compound  functional  remark  ΔE_diss(0 K) [eV]
gas-phase reaction GeHBr3⁻ → GeBr3⁻ + H  ωB97M-V//ωB97X-D3(BJ)  not checked against measurements  1.00